{"compound": "vacancy-ordered double perovskite Cs2SnBr6", "space_group": "Fm-3m", "method": "r2SCAN meta-GGA", "CBM effective mass [m_0]": 0.42}
{"compound": "orthorhombic Sn2GeSiO8", "space_group": "No. 65", "method": "DFT (PBEsol)", "CBM effective mass [m_0]": 0.23}
{"compound": "ZnCdTe2", "space_group": "P3m1", "system": "3 + 3 superlattice", "method": "DFT (PBE)", "CBM effective mass [m_0]": 0.06}
{"compound": "WSeS", "space_group": "P-6m2", "system": "4 + 4 superlattice", "method": "GFN1-xTB (tight binding)", "CBM effective mass [m_0]": 0.83}
{"compound": "Hg2MgZnS4", "space_group": "P3m1", "system": "2 + 2 superlattice", "method": "DFT (PBEsol)", "CBM effective mass [m_0]": 0.09}
{"compound": "AlGaN2", "space_group": "P-6m2", "system": "1 + 1 superlattice", "method": "DFT (PBE)", "CBM effective mass [m_0]": 0.20}
{"compound": "cubic SiO2", "space_group": "No. 227", "method": "r2SCAN meta-GGA", "CBM effective mass [m_0]": 0.60, "measured": "SiO2 (amorphous): electron mass 0.5 m_e (film, tunnelling effective mass, thermally grown thin oxide, Fowler-Nordheim tunnelling)"}
{"compound": "trigonal ZrSnSSe3", "space_group": "No. 156", "system": "superlattice with 1/1 periodicity", "method": "GLLB-SC", "CBM effective mass [m_0]": 0.42}
{"compound": "orthorhombic AgAuO", "space_group": "No. 67", "method": "DFT (PBEsol)", "CBM effective mass [m_0]": 0.42}
{"compound": "tetragonal KAgTa2O6", "space_group": "No. 123", "system": "superlattice with 1/1 periodicity", "method": "DFT (PBE)", "CBM effective mass [m_0]": 0.42}
{"compound": "tetragonal GaPO4", "space_group": "No. 82", "method": "DFT (PBEsol)", "CBM effective mass [m_0]": 0.56}
{"compound": "monoclinic ZrSnS2Se2", "space_group": "No. 5", "system": "superlattice with 1/1 periodicity", "method": "DFT-LDA", "CBM effective mass [m_0]": 0.66}
{"compound": "trigonal Cd2MgZnS2Se2", "space_group": "No. 156", "system": "superlattice with 1/1 periodicity", "method": "DFT (PBEsol)", "CBM effective mass [m_0]": 0.13}
{"compound": "trigonal ScAlB2N4", "space_group": "No. 156", "system": "superlattice with 2/2 periodicity", "method": "DFT (PBEsol)", "CBM effective mass [m_0]": 1.30}
{"compound": "trigonal In2Al2SSe3", "space_group": "No. 156", "method": "rVV10", "remark": "doubtful", "CBM effective mass [m_0]": 0.43}
{"compound": "orthorhombic Al2SbAs", "space_group": "No. 26", "system": "superlattice with 1/1 periodicity", "method": "DFT (PBE)", "CBM effective mass [m_0]": 0.13}
{"compound": "Mg2SnGeO6", "space_group": "Cm", "system": "1 + 1 superlattice", "method": "r2SCAN meta-GGA", "CBM effective mass [m_0]": 0.30}
{"compound": "NaLiAs2Se4", "space_group": "Cm", "system": "2 + 2 superlattice", "method": "MS2", "remark": "doubtful", "CBM effective mass [m_0]": 0.15}
{"compound": "calcite-type GaBO3", "method": "DFT (PBEsol)", "CBM effective mass [m_0]": 0.57}
{"compound": "hexagonal SiGe", "space_group": "No. 187", "method": "DFT (PBEsol)", "remark": "doubtful: the gap is so narrow that the bands may be inverted", "CBM effective mass [m_0]": 0.39}
{"compound": "tetragonal MgZnO2", "space_group": "No. 123", "method": "DFT-LDA", "CBM effective mass [m_0]": 0.25}
{"compound": "monoclinic Sn2Ge2SSeTe2", "space_group": "No. 6", "system": "superlattice with 2/2 periodicity", "method": "rev-vdW-DF2", "remark": "doubtful: the gap is so narrow that the bands may be inverted", "CBM effective mass [m_0]": 0.21}
{"compound": "trigonal YInAlN3", "space_group": "No. 156", "method": "DFT (PBEsol)", "CBM effective mass [m_0]": 0.43}
{"compound": "triclinic HfGeZr2O8", "space_group": "No. 1", "system": "superlattice with 1/1 periodicity", "method": "r2SCAN meta-GGA", "CBM effective mass [m_0]": 2.70}
{"compound": "Zn4SeSTe2", "space_group": "P3m1", "system": "1 + 1 superlattice", "method": "PBE+D3(BJ)", "CBM effective mass [m_0]": 0.11}
{"compound": "LaYBr6", "space_group": "P-6", "method": "DFT (PBE)", "CBM effective mass [m_0]": 1.91}
{"compound": "triclinic SiGeTeS3", "space_group": "No. 1", "system": "superlattice with 1/1 periodicity", "method": "optB88-vdW", "CBM effective mass [m_0]": 0.80}
{"compound": "tetragonal Cd4S2TeSe", "space_group": "No. 115", "system": "superlattice with 1/1 periodicity", "method": "DFT (PBEsol)", "CBM effective mass [m_0]": 0.06}
{"compound": "trigonal Zn2SeS", "space_group": "No. 156", "system": "superlattice with 2/2 periodicity", "method": "GLLB-SC", "CBM effective mass [m_0]": 0.16}
{"compound": "B1 CaTe", "method": "DFT-LDA", "CBM effective mass [m_0]": 0.34}
{"compound": "trigonal MgCdZn2S4", "space_group": "No. 156", "system": "superlattice with 1/1 periodicity", "method": "DFT (PBEsol)", "CBM effective mass [m_0]": 0.17}
{"compound": "anatase HfO2", "space_group": "No. 141", "method": "DFT (PBEsol)", "CBM effective mass [m_0]": 0.58}